First-principles data

r²SCAN run on (102)-oriented Ge₃Si surface (#122) finished: surface energy σ = 1.32 J m⁻²
GGA-PBEsol run on SmNi₂Si₂ (#139) finished: K0 = 145 GPa
r²SCAN run on Sr₂NiH₄ (#62) finished: formation energy per atom = -0.56 eV atom⁻¹
r²SCAN run on PaTa₂B₃O₁₂ (#15) finished: computed VBM–CBM gap = 3.44 eV
r²SCAN run on fluorite-type PbF₂ finished: magnetic moment per atom = 0.00 μ_B/atom
r²SCAN run on SiC₃ (#62) finished: formation energy per atom = 0.60 eV atom⁻¹
r2SCAN+rVV10 run on CdSn2O5 (C2/c) finished: magnetic moment per atom = 0.00 μ_B/atom
r²SCAN run on SrZnGaSi5As2 (P-3m1) finished: volume = 21.7 Å^3/atom
r2SCAN, with independent particles run on Ba₄Pb₃Ti₄Nb₄O₂₄ (#164) finished: film k at 248 nm = 1.24, film n at 248 nm = 2.82
r2SCAN+rVV10 with the gap of HSE06, with independent particles run on PbAl₂Te₄ (#97) finished: film k at 248 nm = 2.02, film n at 248 nm = 2.41
GGA-PBEsol run on ZnIn₂Ga₂O₇ (#186) finished: volume = 11.6 Å^3/atom
r2SCAN+rVV10 run on ScAl₃C₃ (#194) finished: K0 = 179 GPa
r2SCAN with independent particles and HSE06's gap, at long wavelengths run on Y₄Si₃H₄Br₄F₁₀ (#2) finished: long-wavelength birefringence in the independent-particle approximation = 0.235, static refractive index in the independent-particle approximation = 1.80
r²SCAN run on AgNiCoO₄ (#11) finished: crystallographic density Dx = 6.24 g/cm3, energy above the convex hull of competing phases = 7 meV per atom, atomization energy per atom = 4.33 eV atom⁻¹
r2SCAN+U run on SrYMgFeO6 (Pc) finished: magnetic moment per atom = 0.00 μ_B/atom
r²SCAN run on Mg3ZnS4 (P-43m) finished: G = 24 GPa, E-modulus = 63 GPa
HSE run on LiAgTiO₃ (#15) finished: ion-clamped dielectric constant = 5.46, min ω_opt(Γ) = -236 cm-1, highest zone-centre phonon wavenumber with the longitudinal-optical (LO) correction = 704 cm-1
r²SCAN run on B2O3NH3 (R3) finished: volume = 8.3 Å^3/atom
r2SCAN, from the optical spectrum run on Sc₃SiN (#221) finished: Drude plasma frequency = 4.11 eV
r2SCAN+rVV10 run on KNdO₂ (#194) (remark: 4f levels left out) finished: computed VBM–CBM gap = 4.18 eV
Boltzmann equation in r2SCAN+rVV10 run on AgMg₂AlSe₄ (#121) finished: wave-like tunneling fraction of the lattice thermal conductivity at room temperature from r2SCAN with van der Waals corrections = 4.00 %, r2SCAN Boltzmann-transport lattice thermal conductivity anisotropy (highest/lowest direction) at room temperature = 1.06, smallest principal value of the lattice thermal conductivity tensor at room temperature from the Boltzmann transport equation with r²SCAN = 2.50 W m⁻¹ K⁻¹, mean relative phonon linewidth at room temperature (dispersion-corrected r2SCAN) = 2.0 %, orientation-averaged phonon thermal conductivity at room temperature from r²SCAN Boltzmann transport calculations = 2.60 W m⁻¹ K⁻¹
r2SCAN+rVV10 with the gap of HSE06, with independent particles run on Na₃Te₂Br (#167) finished: film k at 193 nm = 1.54, film n at 193 nm = 1.99
HSE run on ZnSiF6 (R-3) finished: computed minimum direct band gap = 8.78 eV
r²SCAN run on NbGaSi (#43) finished: formation energy per atom = -0.39 eV atom⁻¹
r²SCAN run on CaYAs2 (R-3m) finished: K0 = 60 GPa
strained cells' stresses (r2SCAN+rVV10) run on Ga₄Sb₃As (#121) finished: longitudinal elastic modulus (AMSET input) = 110 GPa
r2SCAN+U run on Ti4O6NF (Cm) finished: crystallographic density Dx = 4.11 g/cm3, energy above the convex hull of competing phases = 24 meV per atom
r2SCAN+U run on Ca₄Cu₅O₁₀ (#67) finished: K0 = 115 GPa
r2SCAN+U run on Y6Cu11O24 (P-1) finished: formation energy per atom = -1.89 eV atom⁻¹
r²SCAN run on Hg3V2O6 (P21/c) finished: formation energy per atom = -1.71 eV atom⁻¹
r²SCAN run on CaPtRh₂O₆ (#65) finished: K0 = 206 GPa
r2SCAN+rVV10 run on Zn2SnSiAs4 (I-42m) finished: volume = 23.0 Å^3/atom